First-principles data

[DSH] Al2 Ge1 O9 Ti2 [C2/m], neutral Li_i center, 56 atoms/cell: computed largest spacing between adjacent energy levels near the Fermi level = 2.846 eV, computed occupied-unoccupied gap = 2.646 eV, net μ_spin per cell = 1 μ_B, largest local magnetic moment (spin contribution) = 0.432 μ_B
[r²SCAN+D3(BJ)] Hg2 S3 Zn1 [C2], Ga_Hg center, 12.5% Ga substitution: computed largest spacing between adjacent energy levels near the Fermi level = 0.745 eV, computed occupied-unoccupied gap = 0.000 eV
[r²SCAN] Hf1 O8 P2 Sr1 [C2/m]: computed largest spacing between adjacent energy levels near the Fermi level = 5.401 eV, computed occupied-unoccupied gap = 5.401 eV
[HSE] Ge3 Si2 Sn1 [Pmm2]: computed largest spacing between adjacent energy levels near the Fermi level = 0.447 eV, computed occupied-unoccupied gap = 0.447 eV